Simulation summary

| Crystal | Space group | Theory | Result |
|---|---|---|---|
| La1 O4 V1 | #88 | GGA-PBEsol | frequency of the highest optical mode at Γ in the computed cell 835.3 cm⁻¹ |
| H1 Na1 | #160 | HSE | calculated band gap 4.07 eV |
| Ca1 Cd2 Rb2 Te4 | #12 | r²SCAN | theoretical density 4.748 g/cm^3; mean nearest-neighbour distance 3.064 Å; unit-cell parameter a 17.35 Å; b lattice parameter 4.609 Å; lattice parameter c 8.754 Å; cell angle beta (conventional cell) 109.0 deg |
| Ag1 Ca2 Sn1 | #225 | rev-vdW-DF2 | calculated band gap 0.00 eV |